The recoil ejection of Mo from the surface of 1L MoS$_2$ with 8.6 O_S substitutions per nm² (Mo kicked along the outward surface normal, bonded by 3 Mo-S and 3 Mo-O bonds, 1.63 Å beneath the topmost atom, 1.40 nm² supercell, T = 0 K) was studied in r2SCAN molecular dynamics (remark: not checked against measurements), where its estimated outward kinetic energy of the ejected MoO after a recoil of 16.31 eV equals 1.21 eV and its estimated outward kinetic energy of the ejected MoO after a recoil of 19.12 eV equals 3.88 eV.